| Compound | Symmetry | System | Method | Remark | Result |
|---|---|---|---|---|---|
| In₂AlGaO₆ | R3, #146 | +1.5% shear strain between [1-100] and [0001] | LDA | - | calculated band-gap energy 2.1 eV |
| W₃Re | Pm3̄n, #223 | -3% biaxial strain in the (001) plane | SevenNet-l3i5 (machine-learned potential) | - | energy relative to the unstrained structure 49.36 meV atom⁻¹; direction-averaged in-plane stress σ_ip (positive for tension) -16.98 GPa |
| ordered W₀.₅Mo₀.₅ | Cmmm, #65 | - | PBE | - | lattice parameter along the a axis 3.175 angstrom; b 4.486 angstrom; unit cell dimension c 13.47 angstrom; density 14.54 g/cm^3; nearest-neighbor distance averaged over all atoms 2.743 angstrom; shortest Mo nearest-neighbour distance 2.739 angstrom |
| MnFeO3 | R3c | at 12 GPa | PBEsol | - | mean atomic volume 8 A^3/atom |
| Ga₃AsSb₂ | P3m1, #156 | +3.6% uniaxial strain along [1-100], other dimensions held | LDA | - | N(E) within ~0.2 eV of E_F 0.034 states/eV per atom; energy relative to the unstrained structure 11.04 meV atom⁻¹; uniaxial stress (tension positive) 3.693 GPa |
| W₂MoS₆ | - | two-dimensional crystal, -1% biaxial strain in its plane | GFN1-xTB (tight binding) | - | electron effective mass 0.53 mₑ |
| ordered HgSe₀.₅Te₀.₅ | P3m1, #156 | on the lattice of Cd2SeTe | PBEsol | doubtful | c44 10.50 GPa; ν_H 0.389; speed of sound (longitudinal, polycrystalline) 2.845 km/s; v_t (polycrystal) 1.211 km/s; elastic-constant Debye temperature T_D 129.6 K |
| ordered Cd₀.₅Hg₀.₅Se | P3m1, #156 | - | r2SCAN | - | formation energy -0.5 eV atom⁻¹ |